Computed values

Compound & Symmetry & Case & Method & Remark & Result \\
\hline
Al₂O₃ on InGaZnO₄ (both amorphous) & - & Al atom (bonded to 4 O at 1.77 to 1.96 Å and 1 F at 1.78 Å; bonded to the added F; 3.3 Å into the amorphous Al2O3 from the other interface) at an O vacancy with added 2 F (charge 0; 5.6 Å into the amorphous Al2O3 from the interface) in a stack & r2SCAN ΔSCF on HSE06 geometries & atoms' shifts narrowly missed their lab check; one small model of the interface; the frozen core made Al's shifts 12% off in test molecules & Al 2p core-level shift relative to the same atom in the defect-free structure 0.49 eV \\
non-crystalline Al₂O₃ on the (-201) plane of beta-phase Ga₂O₃ & - & Al atom (bonded to 4 O at 1.80 to 1.88 Å; 1.9 Å from the defect's centre; 4.1 Å into the amorphous Al2O3 from the interface) at an O vacancy (charge +1; spin moment 1 μB; 4.4 Å into the amorphous Al2O3 from the interface) in a stack & r2SCAN ΔSCF on HSE06 geometries & atoms' shifts narrowly missed their lab check; one small model of the interface; the glass has partly ordered; the mean of any spin-split line; the frozen core made Al's shifts 12% off in test molecules & Al 2p core-level shift with respect to the mean binding energy in the interior of a-Al₂O₃ without the defect 0.00 eV \\
Al₂O₃/Al₀.₂₅Ga₀.₇₅N(0001) stack & - & Al atom (bonded to 3 N at 1.90 to 1.99 Å and 1 Ga at 2.72 Å; 1.8 Å from the defect's centre; 3.7 Å into the Al0.25Ga0.75N from the interface at the Ga face (0001) of Al0.25Ga0.75N) at an N vacancy (charge -1; 4.0 Å into the Al0.25Ga0.75N from the interface at the Ga face (0001) of Al0.25Ga0.75N) in a stack & HSE06 ΔSCF & atoms' shifts narrowly missed their lab check; one small model of the interface; the glass has partly ordered; the frozen core made Al's shifts 12% off in test molecules & Al 2p core-level shift relative to the same atom in the defect-free structure -0.58 eV \\
wurtzite aluminium nitride & P6₃mc & S-Sc pair (S_N–Sc_Al), charge +1, atom: Al with 3 N at 1.85 to 1.86 Å and 1 S at 2.20 Å, 2.2 Å from the defect & r2SCAN ΔSCF & such values missed their lab check, which had only other elements & Al 2p core-electron binding energy shift (ΔCEBE) relative to the pristine lattice 0.63 eV; Al 2p BE shift due to initial-state effects, relative to the perfect lattice 0.72 eV; screening contribution to the Al 2p binding-energy shift with respect to the pristine crystal -0.09 eV \\